First-principles data

baddeleyite (zirconium dioxide), Ag-for-Zr substitution (AgZr), charge -2, spin 1/2, about C1 symmetry, nucleus: Zr with 7 O at 1.99 to 2.28 Å, 3.71 Å from the atom with the most spin by PBEsol on HSE06 geometries (remark: hardly checked against measurements for such a metal; the isotropic part lacks core polarization) => ⁹¹Zr dipolar hyperfine term T (A∥ = a_iso + 2T) -1.49 MHz
ordered Hf0.5Zr0.5O2 in Pc, N–W defect pair (NO–WHf), polar orthorhombic phase, Hf and Zr in alternate (001) planes, charge -1, spin 1, on the O site with 2 Hf and 2 Zr at a mean 2.19 Å, about C1 symmetry, nucleus: Zr with 7 O at 2.04 to 2.25 Å, 3.44 Å from the atom with the most spin by r2SCAN on HSE06 geometries (remark: hardly checked against measurements for such a metal; the isotropic part lacks core polarization; in a test radical the isotropic part was over 25% off the all-electron value) => ⁹¹Zr dipolar hyperfine term T (A∥ = a_iso + 2T) -0.24 MHz
zircon-type ZrSiO4, N-for-O substitution (NO), charge +3, spin 1, about C1 symmetry, nucleus: Zr with 8 O at 2.02 to 2.71 Å, 3.68 Å from the atom with the most spin by PBEsol on HSE06 geometries (remark: this charge is never the stable one; a lower, rearranged state exists; the isotropic part lacks core polarization) => ⁹¹Zr dipolar hyperfine term T (A∥ = a_iso + 2T) -0.71 MHz